Calculations on the reaction W(CO)6 → W(CO)5* + CO on amorphous SiO2 with 4.1 OH per nm² (1.45 nm² cell, gas at 10 Pa) with transition-state theory on rev-vdW-DF2//r²SCAN+rVV10 (remark: this method missed its lab check on sticking probabilities; one patch of a glass that a learned potential made; the slab has a lower form) yield an Arrhenius activation energy of the surface reaction starting from the adsorbed state at 250 °C of 1.34 eV, a common logarithm of the forward reaction rate coefficient (per second, from the adsorbed state) at 250 °C of 0.3, a log kb (base 10, backward reaction, s⁻¹) at 250 °C of 9.1 and a log10 of the reaction probability per surface collision at 250 °C of -12.2. With transition-state theory on HSE06-D3(BJ)//r²SCAN+rVV10, we obtain for the reaction Ru(dmbd)(CO)3 → Ru(dmbd)(CO)2* + CO (Ru(dmbd)(CO)3 = tricarbonyl(2,3-dimethylbutadiene)ruthenium) on amorphous Si3N4 with 4.3 NH2 and 4.3 NH per nm² (1.16 nm² cell, gas at 10 Pa) (remark: r2SCAN+rVV10 missed its lab check on sticking probabilities; its edge-sharing tetrahedra may be unusually reactive; one patch of a glass that a learned potential made; the slab has a lower form) an Arrhenius activation energy of the surface reaction starting from the adsorbed state at 250 °C of 1.89 eV, a common logarithm of the forward reaction rate coefficient (per second, from the adsorbed state) at 250 °C of -4.6, a log kb (base 10, backward reaction, s⁻¹) at 250 °C of 1.9 and a log10 of the reaction probability per surface collision at 250 °C of -15.0. Calculations on the reaction Hf(NEtMe)4 → C12H31HfN4* + H* (by C-H scission; Hf(NEtMe)4 = tetrakis(ethylmethylamido)hafnium) at a full inhibitor layer of acetic acid (bound by AcOH → C2H3O2* + ½ H2; 7.4 per nm²), less one molecule per cell, on clean W(110) (1.48 nm² cell, gas at 10 Pa) with transition-state theory on optB88-vdW//r²SCAN+rVV10 (remark: not checked against measurements; an unconfirmed saddle; with estimated vibrations) yield an Arrhenius activation energy of the surface reaction starting from the adsorbed state at 250 °C of 1.88 eV, a common logarithm of the forward reaction rate coefficient (per second, from the adsorbed state) at 250 °C of -8.7, a log kb (base 10, backward reaction, s⁻¹) at 250 °C of 9.0 and a log10 of the reaction probability per surface collision at 250 °C of -22.7.